Simulation summary

hexagonal gallium nitride, complex formed by Al on the Ga site and Ca on the Ga site, charge 0, spin 1/2, about C1 symmetry, nucleus: Ga with 4 N at 1.93 to 1.96 Å, 1.96 Å from the atom with the most spin | r2SCAN on HSE06 geometries (remark: the isotropic part lacks core polarization; in a test radical the isotropic part was over 25% off the all-electron value) | isotropic hyperfine parameter a(⁶⁹Ga) -89.0 MHz | anisotropic part (A∥ − a<sub>iso</sub>)/2 of the ⁶⁹Ga hyperfine interaction 2.14 MHz